Simulation summary

monoclinic ScGeF7 in No. 11 / r2SCAN meta-GGA / electrons per atom (filled shells, Sc 3d): 0.9 / band centre from the valence band top (filled shells, Sc 3d): -2.96 eV / electrons per atom (filled shells, Ge 4s): 0.5 / band centre from the valence band top (filled shells, Ge 4s): -7.17 eV / electrons per atom (filled shells, Ge 4p): 0.7 / band centre from the valence band top (filled shells, Ge 4p): -4.31 eV